DFT results

Q: What does r²SCAN give for the (11-20) surface of EuAl2Ge2 (P-3m1) (8.4 Å film)?
A: The surface energy per unit area is 0.91 J/m^2.